Simulation summary

## Ru2CoPtAl4 (space group P4/mmm)
PBEsol results
density of states within about 0.2 eV of the Fermi level: 0.423 states/eV per atom

## zirconium tin carbide MAX phase
r2SCAN results
density of states within about 0.2 eV of the Fermi level: 0.379 states/eV per atom

## ordered TiSi0.5Ge0.5 (space group Pmmm), -2.4% (100) biaxial strain
LDA results
density of states within about 0.2 eV of the Fermi level: 0.565 states/eV per atom
energy relative to the unstrained cell: 11.36 meV/atom
mean in-plane stress, positive in tension: -5.219 GPa

## ordered Si0.5Ge0.125Sn0.375 (space group R3m), +0.8% (0001) biaxial strain
r2SCAN results
density of states within about 0.2 eV of the Fermi level: 0.139 states/eV per atom